First-principles data

formula; symmetry; case; functional; remark; result
Y3NbRu4 (110) surface; #123; 9.3 Å film; PBEsol; -; theoretical band gap 0.00 eV
BaSi6; #63; B_i×, 28-atom cell, Si-rich; SOGGA; doubtful: it includes the strain energy of another functional's geometry; energy of formation 1.53 eV
MgCuAs; -; (11-20) film, about 8 Å thick (on the ordered crystal's own axes), with Cd for the outermost Mg; PBEsol; -; E_vac − E_VBM 4.66 eV
Ga2S2Te; #109; Mn_Ga, 1 in 12; HSE06; -; "theoretical largest spacing between adjacent energy levels near the Fermi level 2.182 eV; theoretical energy gap between occupied and unoccupied states 0.457 eV; total spin moment ms of the cell 4 Bohr magnetons; maximum site-projected spin moment 4.339 Bohr magnetons"
Cd2HgTe3 (100) surface; #31; 9.2 Å film; r2SCAN; -; E_vac − E_VBM 5.41 eV
IrAlF6; #148; -; PBEsol; -; "Voigt–Reuss–Hill shear modulus 40.48 GPa; aggregate Young's modulus Y (VRH) 94.46 GPa; elastic modulus C11 92.48 GPa; elastic modulus C12 -4.44 GPa; elastic modulus C13 42.26 GPa"
In2GaBAs4; #25; O_i×, 32-atom cell; HSE06; -; "theoretical largest spacing between adjacent energy levels near the Fermi level 0.948 eV; theoretical energy gap between occupied and unoccupied states 0.948 eV"
SnHgS2 (11-20) surface; #164; 9.1 Å film; HSE06; -; theoretical band gap 1.19 eV